| formula | method | remark | formation energy of an Al vacancy, E<sub>f</sub>^vac [eV] | self-interstitial formation energy E<sub>f</sub>^SIA of Al [eV] |
|---|---|---|---|---|
| Al self-diffusion in bulk fcc Al | DFT (r2SCAN) | this method missed its lab check | 0.74 | 3.59 |